First-principles data

C12La21Mn8Sb7 (Fm-3m, No. 225) by r2SCAN -> R at λ = 450 nm 37 %, R at λ = 550 nm 40 %, R at λ = 633 nm 38 %, R at λ = 650 nm 39 %
Fe(NO3)3·5H2O (P-1, No. 2) by HSE06 -> computed VBM–CBM gap 3.38 eV
Ag2Br4KRb (I222, No. 23) by r2SCAN+rVV10 -> magnitude of the Br quadrupole coupling constant 177 MHz, position of the highest-frequency peak in the bromine NQR spectrum 88.5 MHz
Al6Sr5 (P-6m2, No. 187) by r2SCAN -> computed VBM–CBM gap 0.00 eV
NiPTa4 (I422, No. 97) by r2SCAN -> volume-normalised absorption cross-section of a small spherical particle in water over 400–700 nm 11 μm²/μm³, volume-normalised absorption cross-section of a small spherical particle in water over 700–1350 nm 4.2 μm²/μm³
GeO6Ti2 (P4_2/mnm, No. 136) by r2SCAN -> magnitude of the Ge quadrupole coupling constant 19.3 MHz, position of the highest-frequency peak in the germanium NQR spectrum 3.19 MHz
C4H4CdN6S4 (C2/c, No. 15) by r2SCAN+rVV10 -> Cd 4d orbital occupancy per atom 10, Cd 4d-band center vs. VBM (occupied states) -7.77 eV, C 2p orbital occupancy per atom 2.1, C 2p-band center vs. VBM (occupied states) -6.04 eV, N 2p orbital occupancy per atom 3.7, N 2p-band center vs. VBM (occupied states) -5.34 eV
CaO8P2Th (P-1, No. 2) by HSE06 -> computed VBM–CBM gap 6.97 eV
YbRh (Pm-3m) by r2SCAN -> Yb 5d orbital occupancy per atom 1.9, mean energy of the filled ytterbium 5d states measured from the Fermi level -2.45 eV, Yb 4f orbital occupancy per atom 13.4, mean energy of the filled ytterbium 4f states measured from the Fermi level -1.16 eV, Rh 4d orbital occupancy per atom 8.4, mean energy of the filled rhodium 4d states measured from the Fermi level -2.19 eV
CeNiSb2 (P2_1/m, No. 11) by r2SCAN -> D(E_F) with spin-orbit interaction 0.76 per eV per atom
Fe2Ni3Pt3 (Pmmm, No. 47) by r2SCAN -> distance between the nearest iron and nickel atoms 2.56 Å, distance between the nearest nickel and platinum atoms 2.57 Å
CuLi2O4Pt (P2/m, No. 10) by r2SCAN -> energy above the hull (EAH) 41 meV atom⁻¹, atomisation energy per atom 4.28 eV atom⁻¹, density 7.24 g/cm^3, formation energy with SOC -1.284 eV atom⁻¹
Fe2K2NpO6 (Cm, No. 8) by r2SCAN+U -> average Bader volume per K atom 18.7 Å^3, average Bader volume per Fe atom 10.0 Å^3, average Bader volume per Np atom 14.1 Å^3, average Bader volume per O atom 14.9 Å^3
N6PTh3 (Cmc2_1, No. 36) by r2SCAN -> enthalpy of formation -1.50 eV atom⁻¹
CaF6Rb3 (P-1, No. 2) by r2SCAN -> saturation magnetic polarisation J_s 0.058 T
As3Ba5O12S (P2_1/m, No. 11) by r2SCAN -> stiffness matrix element C44 22.5 GPa, stiffness matrix element C55 27.7 GPa, stiffness matrix element C66 27.9 GPa, stiffness matrix element C15 2.0 GPa, stiffness matrix element C25 0.1 GPa, stiffness matrix element C35 -0.6 GPa